DFT results

crystal	symmetry	system	method	remark	valence band maximum below the vacuum level [eV]
In5GaSe3S3	Cm	sheet, 1 layer	HSE06+D3	-	6.6
bismuth oxysulphide	Pnnm	(001) surface plane, 7.6 Å thick	HISS	-	5.7
ordered Na0.8Li0.2I	Immm	(010) surface plane, 12.7 Å thick	DFT (r2SCAN)	-	6.2
β-silver gallate	-	(010) surface plane, 3.5 Å thick	EV93	-	5.5
ordered In0.5GaAl0.5O3	C2/c	(110) surface plane, 13.0 Å thick	PBEsol+D3	-	6.7
LaO2	C2/m	(010) surface plane, 8.2 Å thick	DFT (PBEsol)	-	3.7
RbLiRhF6	P312	(11-20) surface plane, 5.3 Å thick	DFT (r2SCAN)	-	7.3
Ba2SrS3	-	film with its surfaces parallel to the (100) planes, t_film ≈ 11 Å, surface ∥ parent {110}_cubic, outermost Ba → Ra	DFT (PBEsol)	-	3.6
Ra2PbTeO6	Fm-3m	(110) surface plane, 9.2 Å thick	hybrid DFT (HSE06)	-	5.3
ordered BiSbS1.5Se1.5	-	neutral Se-site vacancy (next to 3 Bi and 2 Sb) in a sheet, 30-site supercell	HISS	-	5.5
ZnSeF	C2	(100) surface plane, 10.2 Å thick	HSEsol	-	6.3
Pb2Cd2SnSe5	R-3m	(11-20) surface, 4.2 Å film	DFT (PBEsol)	-	5.0
BiSbSe2Te	P21/m	two-dimensional structure, 2L	LAK	-	5.5
CsAlH2	Cmcm	(100) surface, 5.9 Å film	vdW-DF	-	1.5
ordered InAs0.2Sb0.8	I-4	(100) surface plane, 20.3 Å thick	r²SCAN+D4	-	4.4
PbO2	Pnma	(001) surface, 8.5 Å film	AM05	doubtful: the cells may differ in a second way, such as a distortion that only some of them made, so their differences needn't come from the stated change	7.8
RhAl3S6	R-3	(11-20) surface, 9.0 Å film	r²SCAN+D3(BJ)-ATM	-	6.6
K3Cl2I	P-3m1	(11-20) surface, 9.2 Å film	hybrid DFT (HSE06)	-	6.0
ordered GaSe0.5S0.5	-	neutral antisite S on the Ga sublattice (next to 1 Ga, 2 S and 1 Se) in a sheet, 32-site supercell	DFT (r2SCAN)	doubtful	5.9
ordered Cd0.8Hg0.2S0.6Se0.4	R3m	(010) surface plane, 4.2 Å thick	DFT (PBEsol)	-	5.8
Bi3Sb3S4Te5	P1	two-dimensional structure, thickness 1 layer	rVV10	doubtful	5.4
La2NiPtO6	P21/c	(010) surface, 5.7 Å film	HSE12s	-	6.4
ordered Cd0.75Zn0.25S0.5Se0.5	Amm2	(010) surface plane, 15.8 Å thick	DFT (PBEsol)	-	5.0
HgTeSe2	C2/m	two-dimensional structure, 5L	HSE06+D3	-	5.4
YScCSe	R3m	(11-20) surface, 5.4 Å film	EV93	-	3.2
ordered In0.25Al0.75As0.5Sb0.5	P3m1	(11-20) surface plane, 10.6 Å thick	hybrid DFT (HSE06)	-	5.2
BaAg2Te2	Pnma	(010) surface plane, 4.6 Å thick	DFT (r2SCAN)	-	4.7
B3NPAs	Cm	(010) surface, 5.9 Å film	SG4	-	5.5
Mg5CdS6	-	film with its surfaces parallel to the (010) planes, t_film ≈ 11 Å, surface ∥ parent {110}_cubic, outermost S → Se	SG4	-	4.6
silicon(IV) sulfide	-	film with its surfaces parallel to the (010) planes, approximately 12 Å thick, with Se on the outermost S sites	DFT (r2SCAN)	-	6.5
CdI2-type cobaltous bromide	-	two-dimensional structure, 2L	HSE12	-	7.7
SnAt2	-	In-on-Sn substitution in a sheet, 1/12 substitution	DFT (PBEsol)	-	4.8